1. gas-phase addition W((CH3)3CN)2(N(CH3)2)2 + HCl → W((CH3)3CNH)((CH3)3CN)(N(CH3)2)2Cl: ωB97X-D3(BJ) first reactant's Hirshfeld charge on tungsten 0.65 e, R_H–Cl (reacting bond in reactant 2) 1.28 angstrom, MBO of the reacting H–Cl bond in reactant 2 0.99